First-principles data

MnCr$_5$, (100)-cut slab, slab thickness ca. 13 Å, Miller indices {100} in the underlying cubic lattice, Ti substitution at the outermost Cr positions by PBEsol -> computed energy band gap 0.00 eV
Fe$_5$B$_2$Si [I4/mcm], point defect Mn$_{\mathrm{Si}}$, 1/4 substitution by r2SCAN -> electronic density of states near the Fermi level (within about 0.4 eV) 0.523 states/eV per atom, degree of spin polarisation around E$_F$ -29.99 %, total magnetic moment per cell 48.69 Bohr magnetons, highest spin moment of any atom 3.296 Bohr magnetons
Ga$_7$P$_2$As$_2$Sb$_3$ [P1], point defect Zn$_{\mathrm{Ga}}$ (next to 4 Sb), 1/14 substitution by BLYP+D3(BJ) -> computed gap between the highest occupied and lowest unoccupied levels 0.000 eV
AgCaSr [I4mm] by PBEsol -> average volume per atom 32.4 Å3/atom
AgAu$_5$Ba$_8$ [I$\bar{4}$] by HSE06 -> electronic density of states near the Fermi level (within about 0.4 eV) 0.645 states/eV per atom
Pt3PdNi4 [P4mm] by PBEsol+DMFT -> largest persistent d-electron local moment in the paramagnet 0.509 Bohr magnetons, maximum instantaneous local moment of a d shell 1.069 Bohr magnetons, quasiparticle mass enhancement factor m*/m$_b$ 1.802
InHf$_3$N [Cmcm], point defect Si$_{\mathrm{In}}$, 1/6 substitution by HSE06 -> electronic density of states near the Fermi level (within about 0.4 eV) 0.368 states/eV per atom
Ga2Al [P4/mmm], (001) surface, 18.4 Å film by PBEsol -> computed energy band gap 0.00 eV
Zn$_3$Ni$_2$IrLa$_3$ (10$\bar{1}$0) [P$\bar{6}$2m], 12.3 Å thick film by vdW-DF-cx (remark: doubtful: it includes the strain energy of another functional's geometry) -> surface formation energy 1.61 J m-2
KTlCl2 [R-3m], neutral H interstitial, 28-atom cell by r2SCAN -> greatest distance moved by any host atom 0.138 Å
Pb$_3$Mg$_2$S$_3$Se$_2$ (11$\bar{2}$0) [R$\bar{3}$m], 4.0 Å thick film by r2SCAN -> EA 2.79 eV
Zn$_2$ZrMg, (110)-cut slab, about 9 Å thick, with silver in place of the outermost magnesium by HISS -> electronic density of states near the Fermi level (within about 0.2 eV) 0.521 states/eV per atom
IrZrP [P$\bar{6}$2m] by r2SCAN -> enthalpy of formation -1.19 eV/atom
SbInSeTe$_2$ [R3m], 2D slab, number of layers: 2 by PBEsol+D3(BJ) (remark: doubtful) -> ionization potential (IP) 4.28 eV
wurtzite GaAs [P63mc], Ca substituting for Ga, 1 in 18 by r2SCAN -> lattice parameter a 4.024 Å, lattice parameter c 6.654 Å, average nearest-neighbor distance at the 4-coordinate dopant site 2.757 Å, relative change in volume per atom 2.599 %
GaZn$_3$Ca$_2$Ge$_4$ [P$\bar{4}$m2], neutral point defect V$_{\mathrm{Zn}}$ (5-fold site), periodic cell with 30 atoms by AM05 -> electronic density of states near the Fermi level (within about 0.4 eV) 0.292 states/eV per atom
Mg2ZrO4 [C2/m] by HSE06 -> average electron effective mass 0.71 m0
Al$_3$ZnMg$_3$ [P6$_3$/m], point defect Hg$_{\mathrm{Al}}$, 1/12 substitution by PBEsol -> substitutional energy -0.30 eV
HfCu$_2$BaSe$_4$ (100) [I222], 12.6 Å thick film by LDA (remark: doubtful: it includes the strain energy of another functional's geometry) -> surface formation energy 0.47 J m-2
InK$_6$Te$_4$Cl [P6$_3$mc] by MS0 -> computed largest energy gap near the Fermi level 2.557 eV, computed gap between the highest occupied and lowest unoccupied levels 2.557 eV
HfCuZn [P-62m] by PBEsol -> average volume per atom 15.3 Å3/atom
In3NPSb [Cm] by PET-OMAD-S (machine-learned potential) -> G$_{VRH}$ 17.66 GPa, aggregate Young's modulus Y (VRH) 48.31 GPa, Hill-averaged Poisson ratio 0.368, aggregate compressional wave velocity V$_P$ 3.820 km/s, isotropic aggregate V$_S$ 1.745 km/s, θ$_D$ from the mean sound velocity 201.9 K
Ti2WNb2C5 [R3m], neutral Ti vacancy (site 2 of 2), 40-atom cell, from the pure elements by TM (remark: doubtful: it includes the strain energy of another functional's geometry) -> defect formation energy 7.11 eV
Pd3Ag2Sn [Cmmm] by r2SCAN+SOC -> enthalpy of formation -0.29 eV/atom
ErRbO$_2$ [R$\bar{3}$m], point defect Zr$_{\mathrm{Er}}$, 1/7 substitution by SevenNet-0 (machine-learned potential) -> substitutional energy 0.28 eV
InZnNO (010) [Pmc2$_1$], 11.6 Å thick film by PBEsol -> computed energy band gap 0.28 eV
pyrite-type SiN$_2$, point defect Pt$_{\mathrm{Si}}$, Pt doping level: 25% by r2SCAN -> computed largest energy gap near the Fermi level 2.659 eV, computed gap between the highest occupied and lowest unoccupied levels 2.659 eV
MoAs2 [Cmc21] by r2SCAN+SOC (remark: doubtful: it includes the strain energy of another functional's geometry) -> enthalpy of formation -0.25 eV/atom
In6NP5 [Pmm2], Ge substituting for In (site 4 of 4), 1 in 12 by SevenNet-0 (machine-learned potential) -> substitutional energy 0.30 eV
ZnCdS$_2$ [P$\bar{4}$m2] by MS-B86bl -> computed minimum direct band gap 1.820 eV
Al$_4$Cu$_2$NiIr [Cmm2] by AM05 -> electronic density of states near the Fermi level (within about 0.4 eV) 0.287 states/eV per atom
Ni$_6$Fe [Immm] by PBEsol+DMFT -> largest persistent d-electron local moment in the paramagnet 2.314 Bohr magnetons, maximum instantaneous local moment of a d shell 2.633 Bohr magnetons